DFT results

Si2Ge3 (space group Imma); AM05 (remark: doubtful: it includes the strain energy of another functional's geometry); formation enthalpy: 0.02 eV atom⁻¹
InGa2AlSb4 (space group R3m, #160); PBEsol; formation enthalpy: -0.10 eV atom⁻¹
Ga5AlPAs5 (space group P3m1, #156); PBEsol; formation enthalpy: -0.34 eV atom⁻¹
ScAuO2 (space group R-3m, #166); r2SCAN; formation enthalpy: -2.46 eV atom⁻¹
TaNiCoCu3 (space group R3m); r2SCAN+rVV10; formation enthalpy: 0.09 eV atom⁻¹
AgSn3 (space group P4/mmm); PBEsol; formation enthalpy: 0.01 eV atom⁻¹
Sr3TiSn2O9 (space group P-3m1, #164); PBEsol; formation enthalpy: -2.60 eV atom⁻¹
PdNi2Al3 (space group P4/mmm); rev-vdW-DF2; formation enthalpy: -0.73 eV atom⁻¹
RuCu2Ag (space group F-43m, #216); LDA; formation enthalpy: 0.55 eV atom⁻¹
LiZn2ScSe4 (space group I-42m, #121); SCAN (remark: doubtful: it includes the strain energy of another functional's geometry); formation enthalpy: -1.18 eV atom⁻¹
HfSiC2 (space group R3m, #160); PBEsol; formation enthalpy: -0.03 eV atom⁻¹
Ru4Zr3Ge (space group Im-3m); rev-vdW-DF2; formation enthalpy: -0.60 eV atom⁻¹
Y2Sc2CSn2 (space group I4/mmm, #139); LDA; formation enthalpy: -0.91 eV atom⁻¹
K2SnH6 (space group Fm-3m, #225); HSE06 (remark: doubtful: it includes the strain energy of another functional's geometry); formation enthalpy: 0.01 eV atom⁻¹
BaSrAs2 (space group P-6m2); PBEsol; formation enthalpy: -1.07 eV atom⁻¹
LaYCu2 (space group Fm-3m, #225); r2SCAN; formation enthalpy: -0.15 eV atom⁻¹
InGaSb2Se2Te4 (space group Pm, #6); SevenNet-l3i5 (machine-learned potential) (remark: doubtful: it includes the strain energy of another functional's geometry); formation enthalpy: -0.24 eV atom⁻¹
CaNi2AgZn2 (space group P-3m1, #164); MACE-MPA-0 (machine-learned potential); formation enthalpy: -0.13 eV atom⁻¹
LaWF6 (space group Fm-3m, #225); OFR2; formation enthalpy: -2.76 eV atom⁻¹
CsNa2I3 (space group P-3m1, #164); r2SCAN; formation enthalpy: -1.67 eV atom⁻¹
In4AlAs2Sb3 (space group Imm2, #44); r2SCAN; formation enthalpy: -0.30 eV atom⁻¹
Cs2SN2 (space group R-3m, #166); PET-MAD-S 1.6+D3(BJ) (machine-learned potential); formation enthalpy: -0.82 eV atom⁻¹
Ti3NbRu4 (space group P4/mmm, #123); r2SCAN+SOC (remark: doubtful: it includes the strain energy of another functional's geometry); formation enthalpy: -0.70 eV atom⁻¹
SrCaPdGa (space group Amm2, #38); LDA; formation enthalpy: -0.61 eV atom⁻¹